Computed values

formula	case	functional	remark	binding energy (positive if they attract) (V_Si(0) + v_Si(0) → V_Si–v_Si(0)) [eV]
4H-SiC	complex of a vanadium dopant on a silicon site and a vacancy on the silicon sublattice	r2SCAN	V_Si–v_Si(0) can rearrange into a lower defect; V_Si–v_Si can rearrange into a lower defect; v_Si can rearrange into a lower defect	1.19